| Compound | Space group | Method | Result |
|---|---|---|---|
| Zr2Cu | No. 12 | r2SCAN | Zr 4d orbital occupancy per atom 3.1; occupied Zr 4d band center relative to the Fermi level -1.57 eV; Cu 3d orbital occupancy per atom 9.6; occupied Cu 3d band center relative to the Fermi level -3.69 eV |
| FeNi | Cm | r2SCAN | Fe 3d orbital occupancy per atom 6.7; occupied Fe 3d band center relative to the Fermi level -3.07 eV; Ni 3d orbital occupancy per atom 8.8; occupied Ni 3d band center relative to the Fermi level -2.40 eV |
| Rb2Pb2(CO3)3 | I213 | r2SCAN | C 2p orbital occupancy per atom 1.4; mean energy of the filled carbon 2p states measured from the valence band edge -6.20 eV; O 2p orbital occupancy per atom 4.8; mean energy of the filled oxygen 2p states measured from the valence band edge -3.42 eV |
| Pd2CuAu3In3 | P-62m | r2SCAN | Pd 4d orbital occupancy per atom 9.4; occupied Pd 4d band center relative to the Fermi level -3.09 eV; Cu 3d orbital occupancy per atom 9.8; occupied Cu 3d band center relative to the Fermi level -2.74 eV; Au 5d orbital occupancy per atom 9.7; occupied Au 5d band center relative to the Fermi level -4.88 eV |
| Ti10Sb6P | P-31m | r2SCAN | Ti 3d orbital occupancy per atom 3.1; occupied Ti 3d band center relative to the Fermi level -1.84 eV; Sb 5s orbital occupancy per atom 1.5; occupied Sb 5s band center relative to the Fermi level -10.67 eV; Sb 5p orbital occupancy per atom 3.7; occupied Sb 5p band center relative to the Fermi level -4.13 eV |
| TlCdBr3 | No. 62 | r2SCAN+rVV10 | Tl 6s orbital occupancy per atom 2.0; mean energy of the filled thallium 6s states measured from the valence band edge -3.53 eV; Tl 6p orbital occupancy per atom 0.8; Cd 4d orbital occupancy per atom 10; mean energy of the filled cadmium 4d states measured from the valence band edge -7.64 eV; Br 4p orbital occupancy per atom 5.5 |
| K2CmCl5 | No. 62 | r2SCAN+rVV10 | K 3p orbital occupancy per atom 6.0; mean energy of the filled potassium 3p states measured from the valence band edge -11.13 eV; Cm 6d orbital occupancy per atom 1.7; Cm 5f orbital occupancy per atom 7.1; centroid of the occupied Cm 5f PDOS (VBM set to zero) -1.14 eV; Cl 3p orbital occupancy per atom 5.5 |
| Sc6Sb2AsSe3 | No. 12 | r2SCAN | As 4s orbital occupancy per atom 1.6; occupied As 4s band center relative to the Fermi level -11.70 eV; As 4p orbital occupancy per atom 4.1; occupied As 4p band center relative to the Fermi level -3.54 eV; Se 4p orbital occupancy per atom 4.8; occupied Se 4p band center relative to the Fermi level -4.97 eV |
| ScInSnF6 | No. 156 | r2SCAN+rVV10 | Sn 5s orbital occupancy per atom 1.7; mean energy of the filled tin 5s states measured from the valence band edge -4.19 eV; Sn 5p orbital occupancy per atom 0.8; mean energy of the filled tin 5p states measured from the valence band edge -4.40 eV; F 2p orbital occupancy per atom 5.6; mean energy of the filled fluorine 2p states measured from the valence band edge -4.71 eV |
| Ba2MnPt4Sn3 | P-4m2 | r2SCAN | Sn 5s orbital occupancy per atom 1.6; occupied Sn 5s band center relative to the Fermi level -7.61 eV; Sn 5p orbital occupancy per atom 3.0; occupied Sn 5p band center relative to the Fermi level -3.13 eV |
| TmAu3 | No. 59 | r2SCAN | Tm 5d orbital occupancy per atom 2.3; occupied Tm 5d band center relative to the Fermi level -3.34 eV; Au 5d orbital occupancy per atom 9.6; occupied Au 5d band center relative to the Fermi level -4.73 eV |
| Sr6SbP2Cl3 | No. 12 | r2SCAN+rVV10 | Cl 3p orbital occupancy per atom 5.8; mean energy of the filled chlorine 3p states measured from the valence band edge -5.52 eV |